Calculated properties

- ZrSe3 (P21/m), under biaxial strain of +1% in the (001) plane: r2SCAN-L energy at which optical absorption first reaches 10 per micrometre 1.657 eV, reflectance at 589 nm 32.48 %, refractive index at 589 nm 3.549, extinction coefficient k at 589 nm 0.577, refractive index at 193 nm 1.182, extinction coefficient k at 193 nm 2.083
- rock-salt SnTe (Fm-3m): M06-2X energy at which optical absorption first reaches 10 per micrometre 2.425 eV, reflectance at 589 nm 49.10 %, refractive index at 589 nm 5.682, extinction coefficient k at 589 nm 0.001, refractive index at 193 nm 0.578, extinction coefficient k at 193 nm 3.044 [lab value: refractive index 6.5 (at 1000 nm, 298 K)]